At the PBEsol level, V₃Pd₂Pt in P4/mmm, #123 shows a K_0 of 237 GPa.

At the SevenNet-l3i5 (machine-learned potential) level, Cu₂CdSiSe₃Te in Cm, #8 (at p = 0.5 GPa) shows a K_0 of 58 GPa.

According to r2SCAN, Ni2CuAl in P4/mmm has a K_0 of 189 GPa.

According to r2SCAN+rVV10, HfZrPtS₆ in Cm, #8 (at the lattice parameters of HfZrPtSe₆) has a K_0 of 15 GPa.

According to PET-OMat-S (machine-learned potential), Sn₅SSe₃Te in R3m, #160 has a K_0 of 33 GPa.

According to PET-OMat-S (machine-learned potential), AuZnAs in P6₃mc, #186 has a K_0 of 66 GPa.

According to SevenNet-0 (machine-learned potential), YAlTa₂O₈ in P2, #3 has a K_0 of 171 GPa.

According to PET-MAD-S 1.6 (machine-learned potential), Au5Cu3 in I4mm has a K_0 of 129 GPa.